Formula	Symmetry	Functional	Remark	Ni2AgSn4–Ni2PdSn4 mixing energy (R-3m endmembers as reference) [meV atom⁻¹]
Ni4AgPdSn8	C2/m	LDA	doubtful: it includes the strain energy of another functional's geometry	-0.378